Calculations on ZnSbP [P3m1] with r2SCAN+rVV10 yield an incompressibility of 74 GPa.
Calculations on Al3NP2 [P3m1, no. 156] with PBEsol yield an incompressibility of 102 GPa.
With PBEsol, we obtain for La4O [Pm-3m, no. 221] an incompressibility of 53 GPa.
With PET-MAD-S 1.6 (machine-learned potential), we obtain for Sc3Hf2ZrIr6 [C2/m, no. 12] an incompressibility of 168 GPa.
Calculations on SrYAgSe3 [Cmcm, no. 63] with PET-MAD-S 1.6+D3(BJ) (machine-learned potential) yield an incompressibility of 49 GPa.
With PBEsol, we obtain for RbLi2Sb [R-3m, no. 166] an incompressibility of 18 GPa.
Calculations on ScHfTi2O4 [P2/m] with PBEsol yield an incompressibility of 226 GPa.
Calculations on BaMg2S3 [P-3m1, no. 164] with PET-MAD-S 1.6 (machine-learned potential) yield an incompressibility of 63 GPa.